DFT results

We ran r2SCAN+rVV10 on initially bare rutile SnO2(110), after replacing 7.0 O per nm² by S (surface unit cell of 1.29 nm²) (remark: from a provisional projection; sensitive to the slab's thickness) and found that its mean ICOHP per S–Sn bond, added S with 3 Sn neighbours is -3.91 eV and its mean S-Sn bond order (ICOBI) for added S bonded to 3 Sn is 0.59.